First-principles data

Formula & Symmetry & Case & Functional & Remark & Energy relative to the ferromagnetic start [meV per Fe atom] \\
\hline
SnFe3 & P63/mmc, No. 194 & spin polarization neglected & RPBE & doubtful: it includes the strain energy of another functional's geometry & 627.5 \\